DFT results

Formula & Case & Method & Charge on the Mo atom from Hirshfeld population analysis (HPA) [e] & Hirshfeld charge on each acetonitrile ligand [e] & Mo Hirshfeld spin population & Hirshfeld spin population on each acetonitrile ligand \\
\hline
gaseous Mo(NCMe)2⁻ & quartet, anion of: bis(acetonitrile)molybdenum & ωB97X-D3(BJ) & 0.30 & -0.65 & 2.79 & 0.11 \\